Simulation summary

ordered Ga0.5Al0.5Sb0.75As0.25 (C2), (30-1) facet by r²SCAN => E_surf 0.64 J/m^2
LiNiPtSb (P4/nmm), (113) surface, no spin by PBEsol => E_surf 0.99 J/m^2
PbPo (Fm-3m), (210) surface by r2SCAN+rVV10 => E_surf 0.39 J/m^2
Cs4Te3S3 (P21), (011) surface by r2SCAN+rVV10 => E_surf 0.27 J/m^2
Pt4ZnSi3 (Pm), (11-1) facet by r²SCAN => E_surf 1.58 J/m^2
HBO (Pmmn), (011) surface by r2SCAN+rVV10 => E_surf 0.10 J/m^2
NF3 (P213), (100) facet by r2SCAN+rVV10 => E_surf 0.08 J/m^2
ordered ZnTe0.25Se0.75 (P-43m), (331) facet by r2SCAN+rVV10 => E_surf 0.64 J/m^2
MgFe2PtO6 (R3), (0001) surface by r2SCAN+U (remark: may be polar) => E_surf 1.28 J/m^2
W3Al (Fm-3m), (100) facet by r²SCAN => E_surf 2.87 J/m^2
MnCo3 (Fm-3m), (331) facet by r²SCAN => E_surf 2.44 J/m^2
CaMg4SnBi2 (Amm2), (106) surface by r²SCAN => E_surf 0.47 J/m^2
Na2Li2Zn15 (R-3m), (10-11) facet by r²SCAN => E_surf 0.84 J/m^2
AgGaSi2As4 (I-4), (121) facet by r²SCAN (remark: may be polar) => E_surf 0.67 J/m^2
Ta2NbRu3 (Pmma), (311) surface by r²SCAN => E_surf 2.31 J/m^2
Co2AlRh3S8 (R-3m), (20-25) facet by r2SCAN+rVV10 => E_surf 1.42 J/m^2
Li2In3Sn3 (Imm2), (100) facet by r²SCAN => E_surf 0.59 J/m^2
Rb3Cu5Se5 (C2221), (101) surface by PBEsol (remark: perhaps lowered by a distortion) => E_surf 0.18 J/m^2
La2O3 (R-3c), (10-10) facet by r²SCAN => E_surf 0.98 J/m^2
HgIn2Te4 (P-42m), (101) facet by r2SCAN+rVV10 => E_surf 0.45 J/m^2
Cd4InGaAs2S4 (Cm), (910) surface by r2SCAN+rVV10 => E_surf 0.57 J/m^2
GdFeNi4 (P6/mmm), (10-10) facet by r²SCAN => E_surf 2.02 J/m^2
Cu2ZnSnSe2S2 (Fmm2), (010) facet by r²SCAN (remark: may be polar) => E_surf 0.47 J/m^2
Y2Mo3O12 (C2/c), (021) surface by r²SCAN (remark: perhaps lowered by a distortion) => E_surf 0.58 J/m^2